Calculated properties

compound & space group & case & functional & remark & total (electronic + ionic) dielectric constant & experiment \\
\hline
YCd$_{2}$SbO$_{6}$ & R3, rhombohedral & - & r2SCAN+D3(BJ) & - & 15.1 & - \\
Ba$_{5}$SSe$_{4}$ & Immm, orthorhombic & +1.6% strain applied along the [010] axis & PBEsol & - & 14.9 & - \\
KNaC$_{2}$N$_{2}$ & Pmc2$_{1}$, orthorhombic & - & PBEsol & - & 3.0 & - \\
strontium calcium lead telluride SrCa$_{2}$PbTe$_{4}$ & P2/m, monoclinic & - & PBEsol & - & 19.0 & - \\
BiSbV$_{2}$O$_{8}$ & P2, monoclinic & - & PBEsol & doubtful: two programs disagree under PBEsol & 18.7 & - \\
SiS$_{2}$ & P3$_{2}$21, trigonal & under 3 GPa & LDA & - & 10.2 & - \\
lead lanthanum tin oxide PbLa$_{2}$SnO$_{6}$ & R3, rhombohedral & - & PBEsol & - & 22.3 & - \\
CaSr3S4 & P4/mmm & - & PBEsol & - & 12.4 & - \\
Sr2Hf3O8 & C2/m & - & PBEsol & - & 15.0 & - \\
Li$_{4}$CuNBrCl & Imm2, orthorhombic & +1% biaxial (010) strain at constant perpendicular cell length & r2SCAN & - & 9.2 & - \\
BaLa2Se4 & Fd-3m & - & PBEsol & - & 13.3 & - \\
potassium sodium mercury arsenide K$_{2}$Na$_{2}$HgAs$_{2}$ & R$\bar{3}$m, rhombohedral & - & PBEsol & doubtful & 9.1 & - \\
barium lanthanum zinc selenide BaLa$_{2}$ZnSe$_{5}$ & I4/mcm, tetragonal & - & PBEsol & doubtful & 22.6 & - \\
barium strontium oxide BaSr$_{2}$O$_{3}$ & P$\bar{3}$m1, trigonal & - & PBEsol & - & 29.9 & - \\
K3F2Br & Immm & - & r2SCAN+D3(BJ) & - & 5.0 & - \\
AlNbO4 & I-4m2 & - & PBEsol & - & 22.5 & AlNbO4 (C2/m): static permittivity = 12 (ceramic, at microwave frequency) \\
magnesium aluminum gallium oxide Mg$_{2}$AlGa$_{3}$O$_{8}$ & R$\bar{3}$m, rhombohedral & [11$\bar{2}$0]–[1$\bar{1}$00] shear strain: +1.5% & PBEsol & - & 9.8 & - \\
TlTeS & P1 & - & r2SCAN & doubtful & 22.9 & - \\
Na$_{2}$HgBr$_{3}$Cl & Amm2, orthorhombic & - & r2SCAN & - & 7.6 & - \\
zinc aluminum tin arsenide ZnAl$_{2}$SnAs$_{4}$ & I$\bar{4}$2m, tetragonal & - & PBEsol & doubtful & 14.4 & - \\
potassium tungsten oxide K$_{2}$WO$_{4}$ & I$\bar{4}$2m, tetragonal & - & r2SCAN & - & 3.9 & - \\
NaPS$_{2}$ & C2/c, monoclinic & - & N12 & - & 61.6 & - \\
As$_{2}$O$_{3}$ & P31c, trigonal & - & PBEsol & - & 9.8 & As2O3 (senarmontite type, Fd-3m): static permittivity = 3.3 \\
NaLaScNbO$_{6}$ & R3, rhombohedral & - & PBEsol & - & 17.9 & - \\
sodium lithium oxide NaLiO$_{2}$ & P$\bar{6}$m2, hexagonal & - & r2SCAN & doubtful: two programs disagree under PBEsol & 23.5 & - \\
Lu$_{4}$Cu$_{4}$O$_{4}$SSe$_{3}$ & P4mm, tetragonal & - & PBEsol & doubtful & 21.2 & - \\
ZnSiN$_{2}$ & R$\bar{3}$m, rhombohedral & - & PBEsol & - & 42.5 & - \\
LaAlS2 & P21/m & - & r2SCAN & - & 33.9 & - \\
ZnH2CdO2Cl2 & P3m1 & - & r2SCAN+D4 & - & 9.7 & - \\
LuSF & P4/nmm, tetragonal & - & GAM & - & 22.1 & - \\
Mg$_{3}$Hf$_{2}$TiIr$_{3}$Al$_{3}$ & Imm2, orthorhombic & ε$_{biax}$ = +0.75% in the (001) plane & r2SCAN & - & 35.1 & - \\
cadmium indium sulfide CdIn$_{2}$S$_{4}$ & P$\bar{4}$2m, tetragonal & - & N12 & - & 9.5 & CdIn2S4 (Fd-3m): static permittivity = 17 \\